Task: estimate the DD-PBE0 on HSE06 geometries result for a Cd–Ga defect pair (Cd_Ga–Ga_i) in wurtzite gallium nitride [P63mc, hexagonal] (charge +1, spin 1/2, about Cs symmetry, nucleus: Ga with 3 N at 1.93 to 2.02 Å, 1 Cd at 2.43 Å and 5 Ga at 2.46 to 2.60 Å, part of the defect and with the most spin) (remark: this charge is never the stable one).
Answer: C_Q(⁶⁹Ga) -20.5 MHz and atomic spin population (Voronoi partitioning) 0.317 electrons